First-principles data

Compound & Space group & System & Theory & Calculated band gap [eV] & measured \\
\hline
Al2BP2As & P3m1 & - & evGW0@r2SCAN & 1.90 & - \\
gold scandium fluoride (Au2ScF5) & Immm & at 6 GPa & DFT-PBEsol & 0.00 & - \\
MoRu5 intermetallic & P-62m & - & rev-vdW-DF2 & 0.00 & - \\
ordered Cd0.25Hg0.25Zn0.5Se & Amm2 & - & M05-2X & 3.76 & - \\
Ti3Nb3Ir2 intermetallic & Pmm2 & - & DFT (LDA) & 0.00 & - \\
cadmium selenide (CdSe) & P42/mnm & +3.6% shear strain between [110] and [001] & HSE12 & 1.91 & unstrained CdSe (P63mc): band gap = 1.7 eV (300 K) \\
In3Al2AsSb4 & R3m & -1% biaxial strain in the (0001) plane & BEEF-vdW & 0.00 & - \\
L12 Pt3Al & - & +1.6% biaxial strain in the (110) plane, other dimensions held & r2SCAN-L & 0.00 & - \\